DFT results

Compound & Space group & Theory & Remark & B/G & P-wave velocity V$_{P}$ [km/s] & v$_{t}$ [km/s] & Average acoustic velocity [km/s] & Θ$_{D}$ [K] & Minimum lattice thermal conductivity [W/(m·K)] \\
\hline
SrSnS$_{3}$ & R$\bar{3}$ & r2SCAN+rVV10 & - & 2.95 & 4.68 & 2.26 & 2.54 & 256 & 0.59 \\
ZrCuAs$_{2}$ & P4/nmm & DFT (r2SCAN) & metallic, and in good metals electrons carry most of the heat & 2.33 & 5.05 & 2.64 & 2.95 & 342 & 0.87 \\
CaMn$_{2}$SnO$_{6}$ & R3 & r2SCAN+U & - & 2.21 & 6.75 & 3.59 & 4.01 & 527 & 1.5 \\
Sr2Cu4SnGe3 & P-4m2 & DFT (r2SCAN) & metallic, and in good metals electrons carry most of the heat & 1.92 & 4.45 & 2.46 & 2.75 & 305 & 0.73 \\
La2Au3ZnSi4 & P-4m2 & DFT (r2SCAN) & metallic, and in good metals electrons carry most of the heat & 2.57 & 4.33 & 2.19 & 2.46 & 272 & 0.67 \\
TcP3 & Pnma & DFT (r2SCAN) & - & 1.28 & 8.19 & 5.07 & 5.60 & 669 & 1.6 \\
Ta$_{6}$NiAu & Pm$\bar{3}$ & DFT (r2SCAN) & metallic, and in good metals electrons carry most of the heat & 2.33 & 4.53 & 2.37 & 2.65 & 306 & 0.78 \\
CaScSn$_{2}$ & Amm2 & DFT (r2SCAN) & metallic, and in good metals electrons carry most of the heat & 1.88 & 4.36 & 2.43 & 2.71 & 270 & 0.57 \\
RuSbTe & Pmn2$_{1}$ & DFT (r2SCAN) & metallic, and in good metals electrons carry most of the heat & 1.60 & 4.96 & 2.89 & 3.21 & 338 & 0.75 \\
TaFe4Ni & F-43m & DFT (r2SCAN) & metallic, and in good metals electrons carry most of the heat & 1.94 & 5.56 & 3.07 & 3.42 & 439 & 1.2 \\
V$_{5}$Cr$_{4}$Rh & P4/mmm & DFT (r2SCAN) & metallic, and in good metals electrons carry most of the heat & 2.11 & 5.61 & 3.02 & 3.37 & 429 & 1.2 \\
CrMo2Te4Se2 & R3m & r2SCAN+rVV10 & metallic, and in good metals electrons carry most of the heat & 1.59 & 3.35 & 1.96 & 2.17 & 225 & 0.49 \\
Tb3ReO7 & Amm2 & DFT (r2SCAN) & - & 1.94 & 5.23 & 2.89 & 3.22 & 407 & 1.1 \\
C$_{8}$H$_{6}$EuNO$_{8}$ & P$\bar{1}$ & r2SCAN+rVV10 & - & 2.21 & 3.77 & 2.00 & 2.24 & 303 & 0.89 \\
Ba$_{8}$IrZn$_{2}$ & C2/m & r2SCAN+rVV10 & metallic, and in good metals electrons carry most of the heat & 2.53 & 1.98 & 1.01 & 1.13 & 91 & 0.16 \\
Zr$_{3}$Ni$_{4}$Sb$_{4}$ & I$\bar{4}$2m & DFT (r2SCAN) & - & 1.71 & 5.29 & 3.03 & 3.37 & 369 & 0.85 \\
M-LiTa$_{3}$O$_{8}$ & - & DFT (r2SCAN) & - & 1.73 & 5.09 & 2.91 & 3.23 & 427 & 1.2 \\
C$_{7}$H$_{9}$NO$_{2}$ & P$\bar{1}$ & r2SCAN+rVV10 & - & 2.13 & 4.19 & 2.25 & 2.51 & 372 & 1.2 \\
Ag2TeO3 & P21/c & DFT (r2SCAN) & - & 4.47 & 2.62 & 1.09 & 1.23 & 148 & 0.43 \\
cubic Rb2TiF6 & Fm-3m & DFT (r2SCAN) & - & 2.42 & 2.93 & 1.51 & 1.69 & 194 & 0.49 \\
Ga2Ti2O7 & P21/c & DFT (r2SCAN) & - & 2.93 & 5.51 & 2.67 & 3.00 & 384 & 1.1 \\
CoCu$_{3}$In$_{6}$ & P3m1 & DFT (r2SCAN) & metallic, and in good metals electrons carry most of the heat & 2.44 & 4.05 & 2.09 & 2.34 & 263 & 0.65 \\
GeB$_{2}$O$_{5}$ & P1 & r2SCAN+rVV10 & - & 1.47 & 4.32 & 2.58 & 2.86 & 366 & 0.97 \\
Tb2MgPd2 & P4/mbm & DFT (r2SCAN) & metallic, and in good metals electrons carry most of the heat & 3.00 & 3.77 & 1.81 & 2.03 & 215 & 0.52 \\
PbCu3V2O8Cl2 & Ibam & DFT (r2SCAN) & - & 2.48 & 5.32 & 2.73 & 3.05 & 373 & 1.0 \\
CaCuIn$_{6}$ & P4/mmm & DFT (r2SCAN) & metallic, and in good metals electrons carry most of the heat & 3.10 & 3.31 & 1.57 & 1.77 & 180 & 0.42 \\
Ba2SrGa2O6 & I4/mmm & DFT (r2SCAN) & - & 2.08 & 5.48 & 2.97 & 3.31 & 403 & 1.1 \\
YIr$_{2}$P & I4$_{1}$/amd & DFT (r2SCAN) & metallic, and in good metals electrons carry most of the heat & 2.53 & 5.00 & 2.54 & 2.85 & 329 & 0.84 \\
C5H6Br2S5 & P-1 & r2SCAN+rVV10 & - & 1.82 & 2.77 & 1.56 & 1.74 & 207 & 0.53 \\
SrRh$_{2}$InSn & P4/nmm & DFT (r2SCAN) & metallic, and in good metals electrons carry most of the heat & 3.25 & 4.14 & 1.94 & 2.18 & 231 & 0.56 \\
KHgF3 & Pm-3m & DFT (r2SCAN) & - & 4.42 & 3.83 & 1.60 & 1.81 & 204 & 0.56 \\
Zr$_{4}$Ni$_{3}$Ir & Pmm2 & DFT (r2SCAN) & metallic, and in good metals electrons carry most of the heat & 4.14 & 4.82 & 2.06 & 2.33 & 269 & 0.75 \\